First-principles data

HSEsol predicts that Pd5Au4Ag2(100) in P-1 (9.5 Å film) has an electronic density of states near the Fermi level (within about 0.2 eV) of 0.280 states/eV per atom.

LDA predicts that the (10-10) surface of W3Mo3Al2 in R32 (10.1 Å film) has an electronic density of states near the Fermi level (within about 0.2 eV) of 0.799 states/eV per atom.

PBEsol gives Y3RuIn3Ge2 in P-62m an electronic density of states near the Fermi level (within about 0.2 eV) of 0.386 states/eV per atom.

HISS+SOC predicts that ZrPd2Cu(100) in Pmmn (9.1 Å film) has an electronic density of states near the Fermi level (within about 0.2 eV) of 0.424 states/eV per atom.

vdW-DF gives a (001) surface slab of Nb2W (about 10 Å thick, with Ta for the outermost Nb) an electronic density of states near the Fermi level (within about 0.2 eV) of 1.135 states/eV per atom.

r²SCAN+SOC gives RhCu2Al3(110) in P4/mmm (10.7 Å film) an electronic density of states near the Fermi level (within about 0.2 eV) of 0.322 states/eV per atom.

PBEsol gives AgCuZn2(100) in I-4m2 (7.4 Å film) an electronic density of states near the Fermi level (within about 0.2 eV) of 0.304 states/eV per atom.

PBEsol predicts that the (11-20) surface of Mg2Pd4AuBi in R-3m (4.5 Å film) has an electronic density of states near the Fermi level (within about 0.2 eV) of 0.522 states/eV per atom.